Computed values

With PBEsol, we obtain for Mn4GaAlB4 in Cmmm (+1% biaxial strain in the (010) plane) an atomic volume of 9.1 A^3/atom.